DFT results

TASK gives a neutral As vacancy (next to 2 Al, 1 Ga and 1 In) in In3Ga2Al3As8 in P222 (32-atom cell) (remark: doubtful) a cell spin magnetic moment of 0.333 μB and a max. atomic spin moment ms of 0.052 μB.
rVV10 gives a neutral S vacancy (site 2 of 4) in MnS2 in Pm (24-atom cell) (remark: doubtful: a label or description may not fit the structure that was computed) a cell spin magnetic moment of 1.886 μB and a max. atomic spin moment ms of 2.762 μB.
AM05 predicts that a neutral F interstitial in RbGeSbBr6 in P312 (27-atom cell) (remark: doubtful: the moment doesn't fit the electron count, so bands are partly filled on this k-mesh) has a cell spin magnetic moment of 0.604 μB and a max. atomic spin moment ms of 0.038 μB.
DFT-HSE06 gives a F substitutional on N (F(N)) (site 1 of 3) in Ti4CrC2N3 in R3m (1 out of 12) (remark: doubtful) a cell spin magnetic moment of 9.137 μB.
DFT-r2SCAN predicts that a Pb substitutional on Ga (Pb(Ga)) (site 1 of 2) in In3GaAs4 in Cm (1 out of 6) (remark: doubtful) has a cell spin magnetic moment of 0.375 μB and a max. atomic spin moment ms of 0.053 μB.
BLYP predicts that a neutral N-site vacancy (V(N)) (2-fold site) in HPN2 in P212121 (32-atom simulation cell) has a cell spin magnetic moment of 1 μB and a max. atomic spin moment ms of 0.206 μB.
DFT-PBEsol gives a Ba substitutional on La (Ba(La)) in LaCrO3 in R-3c (1 out of 8) (remark: doubtful) a cell spin magnetic moment of 0.001 μB and a max. atomic spin moment ms of 2.062 μB.
DFT (LDA) predicts that a neutral Ga-site vacancy (V(Ga)) in InGaSSe in C2/m (24-atom simulation cell) has a cell spin magnetic moment of 0.923 μB and a max. atomic spin moment ms of 0.392 μB.
DFT-PBEsol predicts that Ag substituting for Si (site 1 of 2) in SiO2 in Ibam (1 in 18) has a cell spin magnetic moment of 1 μB and a max. atomic spin moment ms of 0.150 μB.
DFT-PBEsol gives a neutral Ni-site vacancy (V(Ni)) in HNiOF in R3m (28-atom simulation cell) a cell spin magnetic moment of 10 μB and a max. atomic spin moment ms of 1.379 μB.
PBEsol+U predicts that neutral Sc on the Ti site (Sc(Ti)) in Ba3ScTi2O9 in P-3m1 (30-atom simulation cell) (remark: doubtful) has a cell spin magnetic moment of 0.181 μB.
DFT-r2SCAN gives a Mn substitutional on Cu (Mn(Cu)) (site 1 of 2) in Cu2InAlS3Se in P1 (1 out of 8) a cell spin magnetic moment of 4.056 μB and a max. atomic spin moment ms of 4.139 μB.
DFT (LDA) predicts that a Te substitutional on Br (Te(Br)) in PdSe6Br2 in P-1 (1 out of 6) (remark: doubtful) has a cell spin magnetic moment of 0.013 μB and a max. atomic spin moment ms of 0.003 μB.
DFT-PBEsol predicts that neutral Zn on the Al site (Zn(Al)) in Zn2InAl3O8 in R-3m (28-atom simulation cell) has a cell spin magnetic moment of 0.999 μB and a max. atomic spin moment ms of 0.143 μB.
DFT-r2SCAN predicts that S substituting for Cl (next to 3 K, 1 Rb and 2 Tl) in RbK2TlCl4 in P2/m (1 in 16) has a cell spin magnetic moment of 1 μB and a max. atomic spin moment ms of 0.535 μB.
SCAN+rVV10 predicts that a neutral Sb-site vacancy (V(Sb)) in double perovskite Ba2LuSbO6 (40-atom simulation cell) has a cell spin magnetic moment of 5 μB and a max. atomic spin moment ms of 0.521 μB.
r2SCAN+rVV10 gives the neutral O self-interstitial (O(i)) in Mn3WO6 in R-3 (40-atom simulation cell) (remark: not the ground state) a cell spin magnetic moment of 58 μB and a max. atomic spin moment ms of 4.335 μB.
DFT-PBEsol gives a Gd substitutional on Zr (Gd(Zr)) in ZrGeO4 in I41/a (1 out of 4) a cell spin magnetic moment of 6 μB and a max. atomic spin moment ms of 6.743 μB.
DFT-r2SCAN predicts that a Bi substitutional on Te (Bi(Te)) in Fr2ZnTe2 in C2/c (1 out of 12) has a cell spin magnetic moment of 1 μB and a max. atomic spin moment ms of 0.338 μB.
DFT-r2SCAN predicts that a Ti substitutional on La (Ti(La)) in LaO2 in Immm (1 out of 10) has a cell spin magnetic moment of 1 μB and a max. atomic spin moment ms of 0.216 μB.
SCAN+rVV10 gives a F substitutional on C (F(C)) (site 1 of 3) in moissanite-6H (SiC) (1 out of 24) (remark: doubtful) a cell spin magnetic moment of 0.258 μB and a max. atomic spin moment ms of 0.014 μB.
DFT-r2SCAN gives the neutral F self-interstitial (F(i)) in InCdGaF6 in P312 (27-atom simulation cell) a cell spin magnetic moment of 1 μB.
DFT-PBEsol predicts that a N substitutional on O (N(O)) (site 1 of 3) in ZnSiO3 in R3m (with 8.33% nitrogen) has a cell spin magnetic moment of 0.998 μB and a max. atomic spin moment ms of 0.466 μB.
DFT (LDA) gives a Bi substitutional on Sn (Bi(Sn)) in SnGeN2 in Ima2 (1 out of 8) (remark: doubtful) a cell spin magnetic moment of 0.370 μB and a max. atomic spin moment ms of 0.137 μB.
DFT-PBEsol gives Cd substituting for In in RaIn2P2 in P63/mmc (1 in 12) (remark: doubtful: the moment doesn't fit the electron count, so bands are partly filled on this k-mesh) a cell spin magnetic moment of 0.556 μB and a max. atomic spin moment ms of 0.033 μB.
DFT-r2SCAN gives F substituting for O (site 3 of 3) in CaLa2ZrO6 in P21/c (1 in 24) a cell spin magnetic moment of 1 μB and a max. atomic spin moment ms of 0.282 μB.
DFT-r2SCAN gives a neutral N interstitial in Ca2VN3 in Cmc21 (36-atom cell) a cell spin magnetic moment of 1 μB and a max. atomic spin moment ms of 0.259 μB.
r2SCAN+D3(BJ)-ATM gives a Hg substitutional on Ga (Hg(Ga)) (site 1 of 3) in Ga5AlN6 in Pmm2 (1 out of 20) (remark: doubtful: the moment doesn't fit the electron count, so bands are partly filled on this k-mesh) a cell spin magnetic moment of 0.778 μB and a max. atomic spin moment ms of 0.169 μB.
TASK gives a Hg substitutional on Ga (Hg(Ga)) in hexagonal YGaO3 in P63cm (1 out of 6) a cell spin magnetic moment of 1.004 μB and a max. atomic spin moment ms of 0.189 μB.
r2SCAN+D3(BJ)-ATM gives a Se substitutional on Cl (Se(Cl)) in PbFCl-type CaHCl in P4/nmm (1 out of 16) a cell spin magnetic moment of 1 μB and a max. atomic spin moment ms of 0.564 μB.
r2SCAN+rVV10 gives an Al substitutional on Fe (Al(Fe)) in Ba3FeO4 in R-3c (1 out of 4) (remark: doubtful: the moment doesn't fit the electron count, so bands are partly filled on this k-mesh) a cell spin magnetic moment of 12.41 μB and a max. atomic spin moment ms of 3.220 μB.
DFT-PBEsol predicts that a W substitutional on vanadium (W(V)) (site 1 of 4) in V2O3F3 in P1 (1 out of 12) has a cell spin magnetic moment of 7 μB and a max. atomic spin moment ms of 0.691 μB.